Ge3Sn8C (P3m1, No. 156)
functional: r2SCAN+rVV10
remark: doubtful: it includes the strain energy of another functional's geometry
E_form: 0.30 eV atom⁻¹

CsKTeF6 (P312, No. 149)
functional: AK13
median of the energy distribution of optical transitions: 9.245 eV

NbW7 (P4/mmm, No. 123), at 12 GPa
functional: OFR2
near-Fermi-level density of states (DOS, window half-width ≈ 0.2 eV): 0.363 states/eV per atom

Fe2PdNi5 (Pbam, No. 55), +0.5% biaxial strain in the (001) plane
functional: PBEsol
atomic volume: 11.3 A^3/atom

AlGa3Sn4S4 (Pm, No. 6), at 4.5 GPa
functional: LDA
remark: doubtful: the cells may differ in a second way, such as a distortion that only some of them made, so their differences needn't come from the stated change
near-Fermi-level density of states (DOS, window half-width ≈ 0.4 eV): 0.280 states/eV per atom

MoCo2NiSi5 (Cm, No. 8)
functional: RPA@r2SCAN
E_form: -0.26 eV atom⁻¹

monoclinic InNbO4, -1.6% uniaxial strain along [100]
functional: HSE06
calculated energy gap: 4.85 eV

W2Mo2S2Te5Se (Cm, No. 8), +1.5% biaxial strain in the (001) plane
functional: HSE06+D3
longest W–neighbour distance in the first coordination sphere: 2.716 Å
lattice strain perpendicular to the (001) planes: -1.027 %

Co3Cu3Sn2 (Pmmm, No. 47), -1% uniaxial strain along [010]
functional: MACE-MPA-0 (machine-learned potential)
atomic volume: 13.5 A^3/atom

BeSnPBi (Cc)
functional: r2SCAN
atomic volume: 24.7 A^3/atom

Mg2YWO6 (R3, No. 146)
functional: PBEsol
atomic volume: 11.3 A^3/atom

C12H8AuN5O3 (C2, No. 5)
functional: LDA
m_h* (harmonic average over directions): 2.584 mₑ

Zr2Ru6C (Fm-3m)
functional: r2SCAN
E_form: -0.36 eV atom⁻¹

Cu2HgSiO4 (Pmn21, No. 31)
functional: HSE06
calculated energy gap: 0.23 eV

MgTiCl6 (P-3)
functional: PET-OMAD-S (machine-learned potential)
atomic volume: 24.3 A^3/atom

HfO (P-62m, No. 189), -3% uniaxial strain along [11-20]
functional: MACE-MPA-0 (machine-learned potential)
total energy per atom referenced to zero strain: 2.810 meV per atom
uniaxial normal stress (compression negative): -2.309 GPa